Formula	Space group	System	Method	Remark	Result	observed
GeMnSe4	C2/m, No. 12	ferromagnetic	HSE06	-	calculated bandgap 0.0 eV	-
MgTe	Fm-3m	-0.5% uniaxial strain along [001]	HSE06	-	calculated smallest direct gap 3.046 eV; median optical transition energy 5.180 eV; energy relative to the unstrained structure 0.186 meV/atom; applied uniaxial stress (σ > 0 for tension) -0.436 GPa	unstrained MgTe (zincblende, F-43m): band gap = 3.4 eV (direct, low temperature)
Al2BaGeO6	R-3, No. 148	-	HLE16	-	average electron effective mass 0.57 m0	-
Hf7Ga2O6	C2/m	-	PET-OMat-S (machine-learned potential)	-	B_0 162 GPa	-
strontium cadmium oxide (Sr3CdO4)	Pm-3m, No. 221	-	MACE-MPA-0 (machine-learned potential)	-	isotropic shear modulus μ (Hill approximation) 61.25 GPa; VRH Young's modulus 149.7 GPa; C11 184.0 GPa; C12 42.86 GPa; C44 55.72 GPa; Voigt-Reuss-Hill Poisson ratio ν_VRH 0.222	-
lithium nickel bromide (Li2NiBr5)	Cm, No. 8	under biaxial strain of -0.8% in the (010) plane	PBEsol	-	largest on-site spin moment 0.265 μ_B; energy relative to the unstrained structure 0.239 meV/atom; half-trace of the in-plane stress tensor (compression negative) -0.171 GPa	-
rubidium tantalum chloride (RbTaCl6)	R-3m, No. 166	-	HSEsol	-	calculated bandgap 3.8 eV	-
CNZr4	Cmmm, No. 65	-	TM	-	density of states within about 0.2 eV of the Fermi energy 0.616 states/eV per atom	-
intermetallic Pd9NiAg2	P4/mmm, No. 123	(001)-plane biaxial strain: -3%, cell clamped out of plane	TM	doubtful: the k-mesh, or the interpolation on it, may be too coarse	largest on-site spin moment 0.880 μ_B	-
CuPt3Au3In3	P3m1	-	LDA	-	density of states within about 0.2 eV of the Fermi energy 0.365 states/eV per atom	-
C7H7FO4	P-1	-	SevenNet-0+D3(BJ) (machine-learned potential)	-	minimum optical phonon frequency ω_min at the Γ point (imaginary modes negative) 20.42 cm⁻¹	-
Ir2Ni4In2C	P4/mmm	-	r2SCAN	-	cell volume per atom 13 Å^3/atom	-
La2CoNiCu2Si4	P4mm	-1.5% biaxial strain in the (110) plane	PET-OMat-S (machine-learned potential)	-	cell volume per atom 16 Å^3/atom	-
barium yttrium iron phosphide (BaYFe4P4)	P4/mmm, No. 123	3 GPa	LDA	-	density of states within about 0.2 eV of the Fermi energy 0.625 states/eV per atom	-
MgPb5Se3Te3	P3m1, No. 156	-	PBEsol	doubtful: the gap is so narrow that the bands may be inverted	hole effective mass (harmonic mean over directions) 0.130 m0	-
C6H6BIO2	P-1, No. 2	1 GPa	MS-B86bl	-	calculated bandgap 3.5 eV	-
C4H10	P21/c	-3.6% biaxial strain in the (001) plane	HSE06+D3	doubtful: two programs disagree under rVV10	cell volume per atom 7 Å^3/atom	-
Ni2O4Si spinel	-	-0.5% strain applied along the [111] axis	r2SCANh	-	magnetization M 0.6 μB/atom	-
hafnium selenide (Hf4Se)	Pm-3m, No. 221	-	N12-SX	-	density of states within about 0.2 eV of the Fermi energy 0.463 states/eV per atom	-
intermetallic Mg5CuIn	P4/mmm, No. 123	-	PBEsol	without LO-TO splitting	highest-frequency Γ mode without LO–TO splitting 265 cm⁻¹	-
manganese rhodium selenide (MnRh2Se4)	C2/m, No. 12	-	PBEsol	-	density of states within about 0.2 eV of the Fermi energy 0.535 states/eV per atom; spin polarisation of the electronic states near the Fermi level -21.88 %; largest on-site spin moment 3.652 μ_B	-
cesium lead antimonide (CsPbSb)	P6_3mc, No. 186	-	optPBE-vdW	-	cell volume per atom 45 Å^3/atom	-
intermetallic IrMn8	I4/mmm, No. 139	-	AM05	not the ground state; doubtful	calculated bandgap 0.0 eV	-
Cd5Mg2S6Se	R3m, No. 160	-	r2SCAN	-	average electron effective mass 0.19 m0	-